Computed values

compound; symmetry; case; method; remark; result; measured
barium zirconium oxide; I4/mcm, tetragonal; Sc-on-Zr substitution, 1 of 6 replaced; MACE-MPA-0 (machine-learned potential); -; substitution energy E_sub 1.53 eV; -
Mn2Ni5Pt; P4/mmm, tetragonal; -; r2SCAN; -; "electronic density of states near the Fermi level (within about 0.4 eV) 0.637 states/eV per atom; spin polarisation of the electronic states near the Fermi level -28.65 %; maximum spin magnetic moment on a single atom 3.715 Bohr magnetons"; -
CdZn5Te2SSe3; Cm; -; LDA; -; "mass density 5.602 g cm⁻³; average distance from each atom to its closest neighbor 2.428 Å; lattice constant a 20.15 Å; b lattice parameter 4.055 Å; unit cell dimension c 7.038 Å; lattice parameter β (conventional cell) 96.60 °"; -
MoSe4Ta; P-6m2, hexagonal; neutral Ta self-interstitial, periodic cell with 24 atoms; LDA; -; electronic density of states near the Fermi level (within about 0.4 eV) 0.308 states/eV per atom; -
η2-AlCu; -; neutral missing Cu atom (site 2 of 3), in the copper-rich limit, using a cell of 30 atoms; PBEsol; doubtful: it includes the strain energy of another functional's geometry; E_f 1.09 eV; -
(100) HfSi4Zr surface; Pmma, orthorhombic; 7.3 Å thick; vdW-DF-C09; -; electron work function 4.21 eV; -
(010) Cl2LiNaO8 surface; Amm2, orthorhombic; 3.4 Å thick; PET-OMat-S (machine-learned potential); -; E_surf 0.16 J/m^2; -
AlSe; -; sheet; PBE; -; "lattice constant a 3.774 Å; average distance from each atom to its closest neighbor 2.473 Å; separation of the outermost nuclei along the surface normal 4.925 Å; average distance from Al to its 4 nearest neighbors 2.501 Å"; -
ilmenite-type lithium metaniobate; R-3, rhombohedral; -; PBEsol; doubtful: it includes the strain energy of another functional's geometry; heat of formation -2.62 eV atom⁻¹; LiNbO3 (R3c): formation enthalpy -1338 kJ/mol
Cs6InAs3; P21/m; (010) surface, 12.9 Å film; HSE06@PBE; -; calculated minimum direct energy gap 0.752 eV; -
AlMoTi2; Fm-3m, cubic; -; PBEsol; -; heat of formation -0.32 eV atom⁻¹; -
MoGeSi; I4mm; neutral Si vacancy, 27-atom cell; PBEsol; -; electronic density of states near the Fermi level (within about 0.4 eV) 0.400 states/eV per atom; -
(100) As5Ga4In surface; Imm2, orthorhombic; 4.1 Å thick; WC; -; VBM depth below vacuum 5.18 eV; -
GeSiSn2; P-4m2, tetragonal; -; PBEsol; -; heat of formation 0.09 eV atom⁻¹; -
CMoW; I-4m2, tetragonal; Si-on-C substitution (next to 2 Mo and 4 W), 1 of 10 replaced; PBEsol; -; electronic density of states near the Fermi level (within about 0.4 eV) 0.447 states/eV per atom; -
HfSe8Sn2Zr; -; 2D slab; PBE; doubtful; electron work function 5.78 eV; -